Calculated properties

[PBE] PbZrO3 (space group Pnma): crystal density = 8.035 g/cm^3, mean nearest-neighbour (NN) spacing = 2.204 Å, cell parameter a = 5.884 Å, b-axis length = 8.298 Å, cell length c = 5.865 Å, closest interatomic contact involving lead = 2.563 Å [expt.: PbZrO3 (Pbam): density 8.3 g/cm³]
[HSE06] hexagonal Al2SeS (space group P-6m2), (0001) plane strained biaxially by -1.5%: calculated band gap = 1.94 eV
[r2SCAN] orthorhombic Ta3WSi8 (space group Immm) (remark: doubtful: it includes the strain energy of another functional's geometry): E_form = -0.35 eV per atom
[r²SCAN+rVV10] trigonal Sc5SbSe2Te7 (space group P3m1) (remark: doubtful: the gap is so narrow that the bands may be crossed or inverted): calculated direct gap Eg,dir = 0.409 eV